Calculated properties

At the r2SCAN-D4//rev-vdW-DF2 level, 1/2 Ni$_2$(C$_8$H$_{20}$O$_4$Sb)$_4$(s) → NiC$_{16}$H$_{40}$O$_8$Sb$_2$(g) (molecular crystal, space group P-1, Z = 1 in the primitive cell) (remark: the same calculation in rev-vdW-DF2 missed its lab check on differences between like compounds) shows an electronic sublimation energy (no vibrational corrections) of 206.5 kJ mol⁻¹ and a Δ$_{sub}$H at 298 K (approximated by static Δ$_{sub}$E − 2RT) of 201.6 kJ mol⁻¹.
At the r2SCAN+rVV10//rev-vdW-DF2 level, the sublimation K4(OSiMe3)4(s) → K4(OSiMe3)4(g) (molecular crystal, SG F-43c, 2 f.u./primitive cell) (remark: the same calculation in rev-vdW-DF2 missed its lab check on differences between like compounds) shows an electronic sublimation energy (no vibrational corrections) of 194.6 kJ mol⁻¹ and a ΔH$_{sub}$(298 K) of 187.5 kJ mol⁻¹.
According to r2SCAN-D4//rev-vdW-DF2, solid Ga(thd)3 (hypothetical molecular crystal isostructural with the Sc analogue, space group C2/c, 4 f.u. per primitive cell, ordered approximation to a disordered crystal) (remark: the same calculation in rev-vdW-DF2 missed its lab check on differences between like compounds) has an electronic sublimation energy (no vibrational corrections) of 132.0 kJ mol⁻¹, a Δ$_{sub}$H at 298 K (approximated by static Δ$_{sub}$E − 2RT) of 127.0 kJ mol⁻¹ and a static sublimation energy (D4 dispersion term only) of 103.9 kJ mol⁻¹.
According to r2SCAN+rVV10//rev-vdW-DF2, the sublimation Al2(C6H14NO)2(Me)4(s) → Al2(C6H14NO)2(Me)4(g) (C6H14NO has SMILES CC(C)N([O-])C(C)C) (molecular crystal, space group P-1, Z = 1 in the primitive cell) (remark: the same calculation in rev-vdW-DF2 missed its lab check on differences between like compounds) has an electronic sublimation energy (no vibrational corrections) of 132.2 kJ mol⁻¹ and a ΔH$_{sub}$(298 K) of 129.6 kJ mol⁻¹.